Computed values

## Hf<sub>0.5</sub>Zr<sub>0.5</sub>O<sub>2</sub> with the monoclinic P21/c structure, Yb acceptors on 6.25% of the cation sublattice, O-site vacancies (1.56%) providing charge compensation, stress-free, one quasi-random Hf15Zr15Yb2O63 cell
r2SCAN+rVV10 results
effective coordination number of Yb: 6.3
mean bond length of Yb: 2.212 Å
effective coordination number of Hf: 6.7
mean bond length of Hf: 2.126 Å
effective coordination number of Zr: 6.6
mean bond length of Zr: 2.139 Å

## Yb-doped, O-deficient tetragonal ZrO<sub>2</sub> (P42/nmc) with Yb on 18.8% of cation sites and compensating vacancies on 4.69% of O sites, stress-free, one quasi-random Zr26Yb6O61 cell
r2SCAN+rVV10 results
remark: nearer to cubic than to tetragonal
effective coordination number of Yb: 7.7
mean bond length of Yb: 2.298 Å
effective coordination number of Zr: 6.8
mean bond length of Zr: 2.156 Å
effective coordination number of O: 3.6
mean bond length of O: 2.178 Å